DFT results

When minrecordite CaZnC$_{2}$O$_{6}$ is calculated with PBE+U, the static dielectric constant is 10.
We ran GGA-PBEsol on the L21 VMn$_{2}$Al (110) surface (film thickness 10.1 Å) (remark: doubtful) and found that its magnetic moment is 0.7 μB per atom.